[hybrid DFT (HSE06)] tetragonal La2MoO6 [No. 142]: energy of formation = -3.00 eV per atom